Relaxed structures from a DFT study of Ge on Si's site at the C core of the basal 90° Shockley partial in SiC (P63mc)

They can include metastable forms and reference structures, such as a clean host or a free molecule. Learned potentials proposed many of the starting structures, and made any amorphous part.

The defect in the dipole's cell (C448GeSi447, charge -2), relaxed in r2SCAN:
896
Lattice="19.5527 -20.1928 -1.5565 17.7566 20.1928 1.5522 0 0 12.3107" pbc="T T T"
Si 8.837 -2.344 -0.086
C 17.577 -17.965 -0.011
Si 19.372 -17.344 -0.005
C 19.455 -15.449 -0.007
Si 15.94 -14.793 -0.01
Si 21.247 -14.828 -0.007
C 15.97 -12.903 -0.01
C 21.284 -12.923 -0.01
Si 14.206 -12.269 -0.011
Si 19.514 -12.289 -0.01
Si 24.856 -12.318 -0.017
C 14.203 -10.397 -0.013
C 19.521 -10.396 -0.012
C 24.866 -10.401 -0.013
Si 12.427 -9.779 -0.014
Si 17.743 -9.763 -0.012
Si 23.086 -9.759 -0.012
Si 28.433 -9.766 -0.016
C 12.409 -7.907 -0.019
C 17.721 -7.872 -0.013
C 23.077 -7.847 -0.011
C 28.441 -7.833 -0.009
Si 8.88 -7.339 -0.029
Si 14.167 -7.27 -0.014
Si 19.489 -7.24 -0.012
Si 24.858 -7.201 -0.01
Si 30.233 -7.209 -0.017
C 8.877 -5.497 -0.049
C 14.127 -5.4 -0.013
C 19.438 -5.351 -0.013
C 24.83 -5.288 -0.006
C 30.258 -5.29 -0.021
Si 5.407 -4.808 -0.009
Si 10.62 -4.829 -0.023
Si 15.869 -4.74 -0.013
Si 21.202 -4.707 -0.013
Si 32.079 -4.69 -0.011
Si 26.619 -4.62 0.03
C 10.567 -2.994 0.014
C 5.484 -2.927 0
C 15.78 -2.853 -0.008
C 21.092 -2.812 -0.017
C 32.159 -2.784 -0.015
Si 3.788 -2.234 0.022
Si 13.983 -2.237 -0.014
Si 19.268 -2.197 -0.014
Si 24.644 -2.117 0.008
Si 30.373 -2.108 -0.028
C 13.777 -0.359 0.007
C 19.067 -0.312 -0.012
C 36.005 -0.304 -0.002
C 26.565 -2.685 0.09
C 4.046 -0.351 0.081
Si 5.995 0.206 0.135
Si 27.172 0.538 0.368
Si 9.303 0.195 1.298
C 8.026 -3.082 1.448
Si 25.083 0.534 1.399
C 20.229 -17.981 1.538
C 22.12 -15.469 1.534
C 16.806 -15.431 1.529
Si 23.925 -14.86 1.527
Si 18.586 -14.808 1.529
C 13.326 -12.88 1.528
C 18.623 -12.912 1.528
C 23.955 -12.943 1.524
Si 16.857 -12.279 1.527
Si 22.181 -12.3 1.527
C 11.549 -10.407 1.526
C 16.859 -10.396 1.526
C 22.192 -10.396 1.527
C 27.54 -10.41 1.523
Si 9.772 -9.801 1.526
Si 15.083 -9.77 1.526
Si 20.409 -9.763 1.527
Si 25.761 -9.759 1.525
C 9.762 -7.94 1.516
C 15.062 -7.89 1.523
C 20.392 -7.863 1.527
C 25.762 -7.834 1.528
Si 11.522 -7.304 1.522
Si 16.822 -7.251 1.525
Si 22.168 -7.227 1.527
Si 27.549 -7.191 1.534
C 6.239 -5.473 1.53
C 11.496 -5.446 1.52
C 16.773 -5.369 1.525
C 22.121 -5.332 1.527
C 27.556 -5.27 1.545
Si 8.013 -4.895 1.491
Si 13.228 -4.768 1.519
Si 18.525 -4.724 1.525
Si 23.893 -4.678 1.531
Si 29.383 -4.657 1.532
C 13.148 -2.883 1.523
C 18.418 -2.832 1.526
C 23.78 -2.783 1.532
C 29.453 -2.759 1.533
Si 11.358 -2.274 1.515
Si 16.609 -2.212 1.529
Si 21.942 -2.176 1.527
Si 33.114 -2.174 1.529
C 16.4 -0.327 1.542
C 21.701 -0.293 1.523
C 33.355 -0.28 1.502
Si 19.9 0.328 1.529
Si 35.159 0.336 1.527
Si 29.925 0.395 1.524
C 8.963 2.108 1.466
C 14.387 2.181 1.536
C 19.732 2.22 1.532
C 24.915 2.386 1.548
Si 10.748 2.75 1.513
Si 16.152 2.818 1.533
Si 21.472 2.864 1.534
Si 31.858 2.896 1.545
C 5.252 4.688 1.542
C 10.69 4.663 1.529
C 16.072 4.713 1.535
C 21.4 4.749 1.541
C 31.921 4.782 1.544
Si 7.063 5.295 1.514
Si 12.469 5.31 1.531
Si 17.839 5.353 1.537
Si 23.149 5.404 1.549
Si 28.428 5.461 1.548
C 7.079 7.225 1.529
C 12.446 7.227 1.537
C 17.8 7.25 1.541
C 23.12 7.281 1.547
C 28.427 7.324 1.543
Si 10.655 7.847 1.534
Si 16.013 7.868 1.539
Si 21.342 7.887 1.543
Si 26.652 7.92 1.549
C 10.658 9.771 1.541
C 16.007 9.764 1.543
C 21.328 9.762 1.543
C 26.644 9.778 1.541
Si 14.228 10.4 1.542
Si 19.557 10.396 1.544
Si 24.867 10.387 1.543
C 24.863 12.25 1.541
C 14.249 12.308 1.547
C 19.568 12.285 1.547
Si 16.038 12.929 1.548
Si 21.345 12.9 1.547
C 2.878 -2.875 1.553
Si 6.359 -2.365 1.564
Si 27.661 -2.094 1.606
C 11.124 -0.397 1.554
C 1.336 -0.319 1.558
Si 3.155 0.295 1.572
Si 14.559 0.282 1.551
C 3.353 2.189 1.559
C 30.083 2.289 1.558
Si 5.193 2.776 1.552
Si 26.665 2.992 1.6
C 26.668 4.847 1.573
C 16.091 14.823 1.552
C 21.383 14.778 1.551
Si 17.889 15.449 1.554
C 17.997 17.344 1.561
Si 16.253 17.994 1.556
C 28.155 -0.239 1.737
C 6.713 -0.539 1.829
C 8.248 -0.54 2.604
Si 8.786 -2.363 2.947
C 8.876 -5.496 3.043
Si 10.609 -4.82 3.049
Si 24.686 -2.121 3.04
C 24.418 -0.238 2.996
C 30.817 -0.249 3.015
Si 22.562 0.359 3.041
Si 7.946 2.715 2.995
C 7.953 4.644 3.04
C 17.571 -17.964 3.068
Si 19.366 -17.342 3.072
C 19.451 -15.448 3.07
Si 15.951 -14.78 3.068
Si 21.244 -14.825 3.07
C 15.977 -12.895 3.068
C 21.282 -12.921 3.067
Si 14.209 -12.272 3.068
Si 19.512 -12.288 3.067
Si 24.857 -12.317 3.061
C 14.206 -10.401 3.066
C 19.52 -10.396 3.066
C 24.867 -10.401 3.065
Si 12.43 -9.786 3.063
Si 17.741 -9.764 3.065
Si 23.086 -9.759 3.066
Si 28.433 -9.764 3.065
C 12.414 -7.919 3.056
C 17.72 -7.873 3.064
C 23.077 -7.847 3.066
C 28.441 -7.832 3.074
Si 8.882 -7.343 3.057
Si 14.169 -7.273 3.058
Si 19.488 -7.241 3.065
Si 24.859 -7.203 3.067
Si 30.233 -7.208 3.075
C 14.128 -5.399 3.055
C 19.437 -5.353 3.064
C 24.833 -5.291 3.067
C 30.26 -5.29 3.084
Si 5.4 -4.821 3.08
Si 15.868 -4.74 3.061
Si 21.2 -4.709 3.065
Si 32.085 -4.698 3.075
Si 26.622 -4.623 3.074
C 5.47 -2.95 3.104
C 10.562 -2.933 3.059
C 15.768 -2.85 3.064
C 21.086 -2.817 3.064
C 32.178 -2.803 3.08
C 26.574 -2.69 3.077
Si 3.772 -2.25 3.097
Si 13.966 -2.24 3.064
Si 19.266 -2.198 3.064
Si 30.411 -2.112 3.07
C 3.952 -0.352 3.127
C 13.703 -0.36 3.115
C 19.057 -0.314 3.06
C 35.992 -0.302 3.078
Si 11.808 0.221 3.142
Si 0.5 0.319 3.097
Si 17.252 0.312 3.066
Si 32.561 0.361 3.053
C 6.064 2.127 3.089
C 11.668 2.126 3.08
C 17.079 2.206 3.068
C 22.361 2.246 3.074
C 32.709 2.256 3.077
C 27.528 2.378 3.147
Si 2.491 2.824 3.098
Si 13.454 2.778 3.076
Si 18.829 2.843 3.069
Si 24.074 2.93 3.097
Si 34.485 2.872 3.078
Si 29.278 3.001 3.093
C 13.381 4.683 3.073
C 18.746 4.731 3.075
C 24.034 4.8 3.099
C 29.301 4.852 3.083
Si 9.76 5.274 3.062
Si 15.158 5.333 3.075
Si 20.503 5.373 3.079
Si 25.785 5.446 3.106
Si 31.071 5.439 3.082
C 9.759 7.209 3.074
C 15.124 7.239 3.078
C 20.465 7.261 3.081
C 25.771 7.311 3.091
Si 7.979 7.856 3.071
Si 13.333 7.857 3.078
Si 18.684 7.877 3.079
Si 23.995 7.905 3.086
Si 29.311 7.924 3.082
C 13.332 9.767 3.081
C 18.671 9.764 3.082
C 23.982 9.768 3.082
Si 11.552 10.416 3.08
Si 16.898 10.398 3.082
Si 22.209 10.388 3.083
C 11.567 12.343 3.085
C 16.915 12.296 3.085
C 22.209 12.263 3.085
Si 13.365 12.949 3.084
Si 18.697 12.918 3.087
Si 23.983 12.864 3.081
C 18.747 14.805 3.091
C 13.408 14.851 3.086
Si 20.536 15.427 3.092
Si 15.219 15.466 3.089
C 15.322 17.365 3.091
Si 18.907 17.979 3.101
Si 5.752 0.231 3.188
Si 27.877 0.565 3.442
Si 8.315 0.201 4.356
C 8.043 -3.016 4.534
Si 29.969 0.542 4.472
C 8.793 2.079 4.529
C 20.224 -17.978 4.611
Si 22.036 -17.361 4.618
C 22.117 -15.463 4.609
C 16.804 -15.434 4.608
Si 23.922 -14.853 4.604
Si 18.585 -14.81 4.61
C 13.324 -12.888 4.607
C 18.623 -12.913 4.607
C 23.953 -12.939 4.601
Si 16.857 -12.279 4.607
Si 22.18 -12.298 4.605
C 11.551 -10.409 4.603
C 16.859 -10.396 4.605
C 22.191 -10.396 4.605
C 27.539 -10.411 4.601
Si 9.774 -9.807 4.603
Si 15.083 -9.769 4.603
Si 20.41 -9.762 4.605
Si 25.761 -9.758 4.604
C 9.766 -7.95 4.593
C 15.061 -7.887 4.6
C 20.394 -7.861 4.604
C 25.761 -7.832 4.607
Si 11.526 -7.316 4.59
Si 16.822 -7.252 4.602
Si 22.17 -7.225 4.605
Si 27.544 -7.182 4.613
C 6.25 -5.469 4.61
C 11.505 -5.457 4.58
C 16.772 -5.369 4.6
C 22.128 -5.327 4.604
C 27.534 -5.246 4.624
Si 8.016 -4.87 4.574
Si 13.242 -4.789 4.596
Si 18.525 -4.725 4.602
Si 23.905 -4.671 4.603
Si 29.338 -4.607 4.609
C 2.872 -2.869 4.634
C 13.178 -2.912 4.599
C 18.416 -2.833 4.602
C 23.815 -2.768 4.594
C 29.336 -2.631 4.605
Si 11.403 -2.357 4.615
Si 6.364 -2.301 4.636
Si 16.611 -2.214 4.601
Si 21.956 -2.174 4.595
Si 33.124 -2.175 4.61
C 1.343 -0.318 4.648
C 16.421 -0.328 4.603
C 21.707 -0.294 4.57
C 33.354 -0.282 4.608
Si 14.603 0.288 4.61
Si 19.905 0.328 4.586
Si 35.153 0.337 4.619
Si 25.123 0.386 4.596
C 3.362 2.188 4.645
C 14.409 2.184 4.605
C 19.73 2.221 4.605
C 24.962 2.284 4.629
C 30.141 2.392 4.621
Si 10.686 2.677 4.595
Si 5.204 2.776 4.643
Si 16.167 2.824 4.607
Si 21.468 2.865 4.61
Si 31.892 2.938 4.618
C 10.656 4.621 4.607
C 5.255 4.686 4.625
C 16.078 4.716 4.612
C 21.399 4.751 4.617
C 26.665 4.834 4.649
C 31.941 4.81 4.62
Si 7.066 5.289 4.597
Si 12.453 5.292 4.609
Si 17.843 5.356 4.614
Si 23.143 5.417 4.625
Si 28.428 5.45 4.631
C 7.08 7.221 4.609
C 12.437 7.217 4.614
C 17.802 7.252 4.618
C 23.117 7.289 4.624
C 28.427 7.317 4.624
Si 10.652 7.851 4.612
Si 16.015 7.869 4.616
Si 21.34 7.89 4.621
Si 26.653 7.917 4.627
C 10.658 9.773 4.618
C 16.007 9.765 4.62
C 21.326 9.764 4.622
C 26.644 9.774 4.619
Si 14.229 10.403 4.619
Si 19.556 10.396 4.622
Si 24.868 10.385 4.621
C 24.864 12.249 4.619
C 14.248 12.311 4.623
C 19.566 12.284 4.625
Si 16.038 12.93 4.624
Si 21.342 12.896 4.625
C 16.09 14.824 4.628
C 21.378 14.773 4.631
Si 17.887 15.45 4.631
C 17.994 17.348 4.638
Si 16.248 17.994 4.633
Si 27.382 -2.065 4.672
C 6.562 -0.406 4.742
Si 3.168 0.295 4.679
Si 26.671 2.974 4.674
C 11.017 -0.528 4.811
C 26.897 -0.233 4.798
C 9.476 -0.556 5.552
Si 8.968 -2.385 5.996
C 17.576 -17.965 6.145
C 19.454 -15.449 6.149
Si 15.94 -14.793 6.146
Si 21.246 -14.827 6.15
C 15.971 -12.904 6.145
C 21.284 -12.922 6.146
Si 14.207 -12.271 6.144
Si 19.514 -12.289 6.145
Si 24.856 -12.317 6.14
C 14.205 -10.4 6.142
C 19.521 -10.396 6.144
C 24.866 -10.401 6.143
Si 12.429 -9.785 6.142
Si 17.742 -9.763 6.143
Si 23.085 -9.759 6.144
Si 28.433 -9.765 6.141
C 12.412 -7.915 6.136
C 17.721 -7.872 6.141
C 23.077 -7.847 6.144
C 28.441 -7.833 6.146
Si 8.883 -7.351 6.129
Si 14.169 -7.275 6.14
Si 19.49 -7.241 6.142
Si 24.858 -7.201 6.146
Si 30.233 -7.208 6.138
C 8.887 -5.508 6.106
C 14.13 -5.402 6.139
C 19.44 -5.352 6.14
C 24.831 -5.288 6.15
C 30.258 -5.289 6.135
Si 10.642 -4.881 6.137
Si 5.402 -4.813 6.147
Si 15.873 -4.744 6.14
Si 21.203 -4.708 6.141
Si 32.079 -4.69 6.145
C 10.652 -3.055 6.135
C 15.781 -2.855 6.141
C 21.095 -2.813 6.136
C 32.159 -2.784 6.14
Si 13.99 -2.247 6.142
Si 19.274 -2.197 6.136
Si 30.373 -2.108 6.127
C 13.808 -0.36 6.149
C 19.081 -0.312 6.133
C 24.239 -0.263 6.099
C 30.638 -0.216 6.079
Si 17.269 0.313 6.137
Si 22.495 0.349 6.122
Si 32.494 0.372 6.126
C 11.702 2.127 6.125
C 17.084 2.207 6.144
C 22.351 2.245 6.146
Si 7.961 2.713 6.115
Si 13.475 2.794 6.137
Si 18.833 2.842 6.147
C 7.96 4.643 6.136
C 13.389 4.692 6.146
Si 9.762 5.279 6.143
Si 15.164 5.338 6.15
C 9.759 7.212 6.15
Si 7.979 7.857 6.15
Si 19.37 -17.344 6.151
Si 26.619 -4.62 6.185
C 5.471 -2.932 6.155
C 26.566 -2.685 6.245
Si 3.777 -2.239 6.178
Si 24.645 -2.117 6.164
C 4.03 -0.347 6.24
C 35.997 -0.304 6.151
Si 12.002 0.228 6.188
Si 0.486 0.322 6.171
C 6.096 2.14 6.202
C 32.697 2.257 6.156
C 27.517 2.354 6.226
Si 24.068 2.934 6.151
Si 29.27 2.949 6.176
Si 34.481 2.868 6.16
C 18.748 4.731 6.153
C 24.031 4.802 6.157
C 29.295 4.821 6.169
Si 20.505 5.373 6.157
Si 25.784 5.444 6.18
Si 31.065 5.428 6.16
C 15.127 7.242 6.154
C 20.466 7.261 6.16
C 25.771 7.309 6.168
Si 13.335 7.857 6.152
Si 18.685 7.878 6.158
Si 23.995 7.903 6.164
Si 29.312 7.924 6.16
C 13.334 9.766 6.156
C 18.671 9.764 6.16
C 23.983 9.767 6.16
Si 11.555 10.412 6.158
Si 16.897 10.399 6.16
Si 22.21 10.389 6.161
C 11.572 12.331 6.163
C 16.914 12.297 6.163
C 22.213 12.265 6.163
Si 13.367 12.947 6.164
Si 18.696 12.918 6.164
Si 23.989 12.865 6.16
C 13.413 14.847 6.168
C 18.745 14.806 6.169
Si 20.532 15.429 6.172
Si 15.221 15.465 6.168
C 15.327 17.363 6.172
Si 18.902 17.979 6.183
Si 5.92 0.239 6.317
Si 27.172 0.538 6.525
Si 9.436 0.193 7.405
C 8.053 -3.033 7.533
Si 8.024 -4.874 7.626
Si 25.082 0.534 7.555
C 8.984 2.091 7.588
C 20.228 -17.981 7.694
C 22.12 -15.468 7.691
C 16.806 -15.431 7.685
Si 23.925 -14.86 7.687
Si 18.586 -14.809 7.686
C 13.327 -12.88 7.684
C 18.623 -12.912 7.684
C 23.954 -12.943 7.682
Si 16.858 -12.279 7.683
Si 22.181 -12.3 7.684
C 11.55 -10.408 7.683
C 16.86 -10.397 7.681
C 22.192 -10.397 7.683
C 27.54 -10.411 7.679
Si 9.772 -9.803 7.683
Si 15.084 -9.771 7.681
Si 20.409 -9.763 7.683
Si 25.762 -9.76 7.681
C 9.764 -7.944 7.674
C 15.063 -7.891 7.678
C 20.392 -7.863 7.682
C 25.762 -7.834 7.684
Si 11.528 -7.317 7.682
Si 16.823 -7.253 7.68
Si 22.168 -7.228 7.683
Si 27.548 -7.191 7.69
C 6.249 -5.462 7.681
C 11.509 -5.465 7.682
C 16.776 -5.371 7.678
C 22.121 -5.333 7.682
C 27.556 -5.27 7.701
Si 13.24 -4.778 7.68
Si 18.529 -4.725 7.679
Si 23.893 -4.678 7.686
Si 29.383 -4.657 7.688
C 2.87 -2.876 7.704
C 13.175 -2.893 7.683
C 18.428 -2.834 7.675
C 23.78 -2.783 7.687
C 29.453 -2.759 7.689
Si 6.363 -2.355 7.696
Si 11.4 -2.298 7.661
Si 16.626 -2.213 7.677
Si 21.942 -2.176 7.682
Si 33.113 -2.174 7.685
C 11.208 -0.414 7.71
C 1.319 -0.318 7.707
C 16.446 -0.328 7.673
C 21.702 -0.294 7.678
C 33.354 -0.28 7.658
Si 3.127 0.301 7.727
Si 14.635 0.289 7.686
Si 19.901 0.327 7.684
Si 35.156 0.336 7.683
Si 29.925 0.395 7.68
C 3.345 2.195 7.712
C 14.409 2.187 7.677
C 19.732 2.22 7.688
C 30.083 2.289 7.714
C 24.914 2.386 7.704
Si 5.183 2.795 7.713
Si 10.772 2.759 7.663
Si 16.167 2.825 7.683
Si 21.472 2.864 7.689
Si 31.858 2.895 7.7
C 5.247 4.699 7.698
C 10.693 4.667 7.677
C 16.079 4.718 7.689
C 21.401 4.749 7.697
C 26.667 4.847 7.729
C 31.921 4.781 7.7
Si 7.062 5.295 7.676
Si 12.474 5.316 7.688
Si 17.843 5.357 7.692
Si 23.149 5.404 7.705
Si 28.428 5.461 7.704
C 7.079 7.225 7.686
C 12.447 7.23 7.691
C 17.802 7.252 7.696
C 23.12 7.281 7.703
C 28.428 7.324 7.699
Si 10.655 7.849 7.692
Si 16.015 7.87 7.695
Si 21.343 7.887 7.699
Si 26.652 7.917 7.705
C 10.658 9.772 7.696
C 16.007 9.766 7.698
C 21.328 9.763 7.7
C 26.644 9.774 7.697
Si 14.228 10.4 7.698
Si 19.557 10.395 7.699
Si 24.867 10.384 7.699
C 24.864 12.247 7.697
C 14.248 12.308 7.702
C 19.568 12.285 7.702
Si 16.037 12.928 7.703
Si 21.344 12.898 7.702
C 16.089 14.822 7.707
C 21.381 14.776 7.706
Si 17.886 15.449 7.709
C 17.991 17.344 7.716
Si 16.248 17.994 7.711
Si 27.661 -2.094 7.762
Si 26.664 2.992 7.756
C 6.744 -0.523 7.923
C 28.155 -0.239 7.893
C 8.295 -0.536 8.664
C 10.542 -2.952 9.143
Si 8.795 -2.354 9.078
C 17.572 -17.964 9.224
Si 19.368 -17.343 9.229
C 19.452 -15.449 9.226
Si 15.95 -14.78 9.224
Si 21.245 -14.827 9.227
C 15.977 -12.895 9.223
C 21.282 -12.922 9.223
Si 14.209 -12.272 9.224
Si 19.513 -12.289 9.223
Si 24.859 -12.32 9.217
C 14.206 -10.4 9.222
C 19.52 -10.396 9.222
C 24.868 -10.403 9.22
Si 12.43 -9.784 9.223
Si 17.742 -9.765 9.221
Si 23.086 -9.76 9.221
Si 28.433 -9.765 9.22
C 12.416 -7.918 9.219
C 17.72 -7.873 9.22
C 23.077 -7.848 9.222
C 28.441 -7.833 9.229
Si 8.879 -7.333 9.208
Si 14.171 -7.274 9.216
Si 19.488 -7.241 9.221
Si 24.859 -7.203 9.223
Si 30.233 -7.209 9.231
C 8.871 -5.482 9.186
C 14.136 -5.405 9.212
C 19.437 -5.353 9.22
C 24.833 -5.291 9.222
C 30.26 -5.29 9.239
Si 5.403 -4.816 9.229
Si 10.61 -4.817 9.198
Si 15.875 -4.741 9.217
Si 21.2 -4.709 9.221
Si 32.085 -4.698 9.231
Si 26.622 -4.623 9.23
C 5.475 -2.947 9.234
C 15.795 -2.854 9.212
C 21.087 -2.817 9.22
C 32.178 -2.803 9.236
C 26.573 -2.69 9.232
Si 3.773 -2.247 9.24
Si 14.006 -2.233 9.217
Si 19.268 -2.199 9.22
Si 24.685 -2.121 9.196
Si 30.411 -2.112 9.226
C 13.823 -0.352 9.205
C 19.06 -0.316 9.217
C 35.99 -0.302 9.234
C 24.416 -0.238 9.152
C 30.817 -0.249 9.171
Si 17.257 0.31 9.223
Si 22.558 0.359 9.198
Si 32.561 0.361 9.209
C 6.064 2.132 9.226
C 11.707 2.151 9.198
C 17.078 2.205 9.224
C 22.359 2.246 9.231
C 32.709 2.256 9.233
Si 7.956 2.683 9.153
Si 13.472 2.795 9.22
Si 18.828 2.842 9.225
Si 34.485 2.871 9.235
Si 29.278 3.001 9.248
C 7.96 4.627 9.191
C 13.394 4.695 9.225
C 18.747 4.731 9.23
C 29.301 4.852 9.239
Si 9.764 5.266 9.22
Si 15.164 5.34 9.23
Si 20.503 5.373 9.235
Si 31.071 5.439 9.238
C 9.76 7.205 9.228
C 15.128 7.244 9.233
C 20.465 7.261 9.237
C 25.771 7.311 9.248
Si 7.981 7.854 9.228
Si 13.334 7.857 9.234
Si 18.685 7.878 9.235
Si 23.995 7.904 9.242
Si 29.312 7.924 9.239
C 13.332 9.767 9.237
C 18.672 9.764 9.238
C 23.983 9.768 9.238
Si 11.553 10.416 9.236
Si 16.898 10.399 9.238
Si 22.21 10.39 9.239
C 11.567 12.342 9.24
C 16.915 12.296 9.241
C 22.213 12.267 9.24
Si 13.364 12.949 9.24
Si 18.697 12.917 9.242
Si 23.988 12.869 9.236
C 18.745 14.805 9.246
C 13.407 14.851 9.242
Si 20.532 15.426 9.247
Si 15.218 15.466 9.245
C 15.32 17.365 9.248
C 3.936 -0.351 9.253
Si 5.737 0.241 9.289
Si 0.497 0.319 9.255
Si 11.97 0.252 9.252
C 27.528 2.378 9.302
Si 2.49 2.824 9.257
Si 24.073 2.929 9.253
C 24.034 4.8 9.255
Si 25.785 5.446 9.262
Si 18.9 17.979 9.255
Si 27.876 0.565 9.598
Si 8.35 0.16 10.564
Si 29.969 0.542 10.628
C 9.764 -7.939 10.746
Si 11.523 -7.295 10.749
C 11.499 -5.43 10.74
Si 8.014 -4.85 10.723
C 8.038 -3.003 10.669
C 13.228 -2.918 10.748
Ge 11.381 -2.229 10.742
C 11.241 -0.354 10.735
C 21.701 -0.294 10.729
Si 19.897 0.326 10.748
C 8.808 2.055 10.687
Si 10.694 2.634 10.736
C 20.229 -17.98 10.767
C 22.12 -15.468 10.764
C 16.804 -15.433 10.763
Si 23.926 -14.861 10.759
Si 18.585 -14.81 10.765
C 13.323 -12.887 10.763
C 18.623 -12.913 10.763
C 23.955 -12.943 10.756
Si 16.857 -12.278 10.763
Si 22.182 -12.3 10.76
C 11.549 -10.407 10.76
C 16.859 -10.396 10.761
C 22.192 -10.397 10.76
C 27.539 -10.413 10.755
Si 9.773 -9.799 10.757
Si 15.083 -9.768 10.76
Si 20.41 -9.762 10.76
Si 25.762 -9.759 10.759
C 15.062 -7.887 10.758
C 20.394 -7.861 10.76
C 25.761 -7.833 10.762
Si 16.822 -7.251 10.759
Si 22.17 -7.225 10.76
Si 27.544 -7.182 10.768
C 6.249 -5.463 10.761
C 16.773 -5.369 10.759
C 22.128 -5.327 10.76
C 27.534 -5.246 10.78
Si 13.247 -4.775 10.75
Si 18.525 -4.724 10.759
Si 23.904 -4.671 10.759
Si 29.338 -4.607 10.764
C 2.882 -2.868 10.786
C 18.419 -2.834 10.76
C 23.814 -2.768 10.751
C 29.336 -2.631 10.761
Si 6.358 -2.283 10.767
Si 16.614 -2.214 10.761
Si 21.953 -2.174 10.752
Si 33.125 -2.175 10.767
Si 27.381 -2.066 10.827
C 6.498 -0.403 10.792
C 1.349 -0.319 10.8
C 16.423 -0.33 10.766
C 33.355 -0.282 10.764
Si 3.184 0.288 10.832
Si 14.597 0.283 10.767
Si 35.156 0.337 10.776
Si 25.122 0.386 10.752
C 3.369 2.183 10.797
C 14.403 2.184 10.762
C 19.726 2.22 10.763
C 24.961 2.284 10.785
C 30.141 2.392 10.777
Si 5.216 2.76 10.798
Si 16.161 2.821 10.764
Si 21.465 2.864 10.767
Si 31.892 2.938 10.774
Si 26.671 2.974 10.83
C 10.661 4.607 10.755
C 5.259 4.678 10.78
C 16.079 4.715 10.767
C 21.397 4.75 10.773
C 26.665 4.834 10.804
C 31.941 4.81 10.775
Si 7.072 5.276 10.752
Si 12.453 5.287 10.763
Si 17.842 5.355 10.77
Si 23.142 5.416 10.781
Si 28.427 5.45 10.787
C 7.082 7.215 10.762
C 12.438 7.215 10.769
C 17.803 7.252 10.774
C 23.116 7.289 10.78
C 28.427 7.317 10.78
Si 10.653 7.847 10.768
Si 16.016 7.87 10.773
Si 21.34 7.89 10.777
Si 26.652 7.918 10.784
C 10.658 9.771 10.773
C 16.007 9.766 10.776
C 21.326 9.765 10.777
C 26.644 9.775 10.775
Si 14.229 10.403 10.775
Si 19.556 10.396 10.777
Si 24.868 10.387 10.776
C 14.248 12.311 10.778
C 19.567 12.284 10.78
C 24.864 12.252 10.773
Si 16.038 12.93 10.78
Si 21.344 12.898 10.78
C 16.09 14.824 10.783
C 21.38 14.775 10.783
Si 17.888 15.451 10.786
C 17.994 17.348 10.794
Si 16.247 17.994 10.789
C 26.897 -0.233 10.953
C 8.782 -0.574 12.115
C 30.639 -0.216 12.235
C 24.238 -0.262 12.255
Si 11.924 0.244 12.278
Si 0.498 0.319 12.327
Si 17.245 0.31 12.307
Si 22.494 0.35 12.278
Si 32.494 0.372 12.281
C 11.689 2.145 12.295
C 17.074 2.204 12.306
C 22.351 2.245 12.301
C 32.697 2.257 12.312
Si 7.968 2.691 12.27
Si 2.491 2.825 12.329
Si 13.458 2.788 12.295
Si 18.826 2.839 12.305
Si 24.068 2.934 12.307
Si 29.27 2.949 12.331
Si 34.481 2.868 12.316
C 7.964 4.634 12.289
C 13.388 4.691 12.302
C 18.745 4.728 12.31
C 24.031 4.802 12.313
C 29.295 4.821 12.324
Si 9.766 5.266 12.293
Si 15.16 5.336 12.304
Si 20.502 5.371 12.313
Si 25.784 5.444 12.336
Si 31.064 5.429 12.316
C 9.761 7.206 12.304
C 15.127 7.241 12.309
C 20.465 7.26 12.315
C 25.771 7.31 12.324
Si 7.981 7.853 12.303
Si 13.334 7.855 12.307
Si 18.684 7.877 12.314
Si 23.994 7.904 12.319
Si 29.311 7.926 12.316
C 13.334 9.764 12.312
C 18.671 9.764 12.316
C 23.983 9.768 12.315
Si 11.555 10.41 12.313
Si 16.897 10.399 12.315
Si 22.21 10.391 12.316
C 11.573 12.331 12.318
C 16.915 12.297 12.319
C 22.213 12.267 12.318
Si 13.367 12.947 12.32
Si 18.697 12.919 12.319
Si 23.989 12.871 12.314
C 13.414 14.847 12.324
C 18.748 14.807 12.324
Si 20.537 15.431 12.326
Si 15.222 15.465 12.324
C 15.328 17.363 12.328
Si 18.91 17.98 12.336
C 6.112 2.122 12.354
C 27.517 2.354 12.381
